{"compound": "surface reaction cyclo[CH2CH2CH2CH2CH2CH2CH2CH](ads) → cyclo[CH2CH2CH2CH2CH2CH2CHCH](ads) + H(ads) on Rh(100)", "method": "harmonic transition-state theory on r2SCAN+rVV10//rev-vdW-DF2", "remark": "the same calculation in rev-vdW-DF2 missed its lab check on barriers", "log10 of the forward rate constant in s⁻¹ at 200 °C": 11.3, "log10 of the forward rate constant in s⁻¹ at 300 °C": 11.6, "log10 of the forward rate constant in s⁻¹ at 400 °C": 11.8, "log10 kb (s⁻¹ per site, unit coverages) at 300 °C": 4.2}